Computed values

- FeVN2 (R-3m): MACE-MPA-0 (machine-learned potential) (remark: doubtful: it relaxed to a cell whose proportions differ from the given one's by over 8%) frequency of the lowest Γ-point optical mode (negative values denote imaginary frequencies) -120.5 cm⁻¹
- Ruddlesden-Popper Sr2TiO4 (I4/mmm), -1.5% biaxial strain in the (100) plane: PET-MAD-S 1.6+D3(BJ) (machine-learned potential) frequency of the lowest Γ-point optical mode (negative values denote imaginary frequencies) 123.1 cm⁻¹
- B20 cobalt monosilicide: GFN1-xTB (tight binding) frequency of the lowest Γ-point optical mode (negative values denote imaginary frequencies) 165.9 cm⁻¹
- SiGe3 (P-6m2): MACE-MPA-0 (machine-learned potential) frequency of the lowest Γ-point optical mode (negative values denote imaginary frequencies) 59.58 cm⁻¹
- La₂PbTiO₆ (R3̄, #148): r2SCAN+rVV10 frequency of the lowest Γ-point optical mode (negative values denote imaginary frequencies) 60.10 cm⁻¹
- Hf₂CN (P4/mmm, #123), (001) in-plane biaxial strain of -2.4%, no out-of-plane cell relaxation: PET-MAD-S 1.6 (machine-learned potential) frequency of the lowest Γ-point optical mode (negative values denote imaginary frequencies) 140.5 cm⁻¹
- ordered Sn₀.₃Ge₀.₇ (R3m, #160): GFN1-xTB (tight binding) frequency of the lowest Γ-point optical mode (negative values denote imaginary frequencies) 27.86 cm⁻¹
- indium monoarsenide, (001) in-plane biaxial strain of -2.4%, no out-of-plane cell relaxation: PET-OMAD-S+D3(BJ) (machine-learned potential) frequency of the lowest Γ-point optical mode (negative values denote imaginary frequencies) 231.9 cm⁻¹
- indium mononitride, (0001) in-plane biaxial strain of +3%, no out-of-plane cell relaxation: GFN1-xTB (tight binding) frequency of the lowest Γ-point optical mode (negative values denote imaginary frequencies) 68.67 cm⁻¹
- ordered CsIn₀.₅Ga₀.₅Se₂ (I4̄2m, #121): PBEsol frequency of the lowest Γ-point optical mode (negative values denote imaginary frequencies) 44.67 cm⁻¹
- ThCr2Si2-type LaPd₂As₂, biaxially strained by -2% in the (001) plane: LDA frequency of the lowest Γ-point optical mode (negative values denote imaginary frequencies) 61.83 cm⁻¹
- Ni₂InSb (P2₁, #4): MACE-MPA-0 (machine-learned potential) frequency of the lowest Γ-point optical mode (negative values denote imaginary frequencies) 50.49 cm⁻¹
- Al2PAs (R3m), -3.6% biaxial strain in the (11-20) plane, other dimensions held: PBEsol frequency of the lowest Γ-point optical mode (negative values denote imaginary frequencies) 68.21 cm⁻¹, mean clamped-ion dielectric constant 8.771
- ZrSSe, 2D slab, under an in-plane biaxial strain of +1%: SevenNet-0 (machine-learned potential) frequency of the lowest Γ-point optical mode (negative values denote imaginary frequencies) 115.9 cm⁻¹
- NbTiSi₂ (Cmmm, #65): PET-OMAD-S (machine-learned potential) frequency of the lowest Γ-point optical mode (negative values denote imaginary frequencies) 21.97 cm⁻¹
- ZrSnS4 (P2/m): PET-MAD-S 1.6+D3(BJ) (machine-learned potential) frequency of the lowest Γ-point optical mode (negative values denote imaginary frequencies) 61.37 cm⁻¹
- Mg4SiGe (P4/mmm), -3% uniaxial strain along [100]: PET-MAD-S 1.6+D3(BJ) (machine-learned potential) frequency of the lowest Γ-point optical mode (negative values denote imaginary frequencies) 154.5 cm⁻¹
- Cu₂InSn (P4/mmm, #123): PET-OMat-S (machine-learned potential) (remark: doubtful: it relaxed to a cell whose proportions differ from the given one's by over 8%) frequency of the lowest Γ-point optical mode (negative values denote imaginary frequencies) -44.12 cm⁻¹
- Ca₄AlBi (P4mm, #99): PBE frequency of the lowest Γ-point optical mode (negative values denote imaginary frequencies) 67.54 cm⁻¹
- C (Fd-3m), +1% biaxial strain in the (001) plane, other dimensions held: PBE frequency of the lowest Γ-point optical mode (negative values denote imaginary frequencies) 1263 cm⁻¹, mean clamped-ion dielectric constant 5.891, long-wavelength refractive index n_∞ averaged over polarisation directions 2.427, n_e − n_o -0.023; vs lab value: unstrained C (diamond, Fd-3m): electronic permittivity 5.66 (square of optical refractive index), refractive index 2.42 (at 514.5 nm); unstrained C (graphite, P63/mmc): size of the birefringence 0.5 (single crystal)
- C11b Cr₂Al (I4/mmm, #139), under uniaxial strain of +2% in the [110] direction: CHGNet 0.3.0 (machine-learned potential) frequency of the lowest Γ-point optical mode (negative values denote imaginary frequencies) 189.3 cm⁻¹
- ordered Mn₂Ga₀.₅Al₀.₅C (P6̄m2, #187): SevenNet-0 (machine-learned potential) frequency of the lowest Γ-point optical mode (negative values denote imaginary frequencies) 67.49 cm⁻¹
- LiNa₂CuSe₂ (P6̄m2, #187), biaxially strained by +1% in the (0001) plane: SevenNet-l3i5 (machine-learned potential) frequency of the lowest Γ-point optical mode (negative values denote imaginary frequencies) 38.59 cm⁻¹
- matlockite (PbFCl): PBE frequency of the lowest Γ-point optical mode (negative values denote imaginary frequencies) 36.84 cm⁻¹, mean clamped-ion dielectric constant 4.527, long-wavelength refractive index n_∞ averaged over polarisation directions 2.128, n_e − n_o -0.132; vs lab value: refractive index 2.15 (single crystal, at 420 nm)